DFT results

orthorhombic CsAsO₃ (Pbcm, No. 57) | r2SCAN | E_f -1.64 eV/atom
monoclinic K₂P₄O₁₁ (C2, No. 5) | r2SCAN | E_f -2.32 eV/atom
trigonal TiZnN₂ (P3m1, No. 156) | r2SCAN | E_f -1.02 eV/atom
cubic AuCs₂SbCl₆ (Fm-3m, No. 225) | r²SCAN+rVV10 | E_f -1.44 eV/atom
Tl2CuF4 (Cmce) | r2SCAN | E_f -1.91 eV/atom
SrEu2Cl6 (I4/mmm) | r2SCAN | E_f -2.78 eV/atom
Li2ThN2 (P-3m1) | r2SCAN | E_f -1.21 eV/atom
triclinic HS₂O₄Cl₃ (P-1, No. 2) | r²SCAN+rVV10 | E_f -0.81 eV/atom
tetragonal Pd₅Rh₈Te₅ (I4/m, No. 87) | r2SCAN | E_f -0.17 eV/atom
tetragonal NiZnO₂ (P4/mmm, No. 123) | r²SCAN+U+rVV10 | E_f -1.42 eV/atom
triclinic Na₃H₃P₂O₈ (P1, No. 1) | r2SCAN | E_f -2.01 eV/atom [measured: Na3H3P2O8 (phase not stated): formation enthalpy = -2.136 eV/atom (298 K)]
RbTaS3 (P63/mmc) | HSEsol | E_f -1.21 eV/atom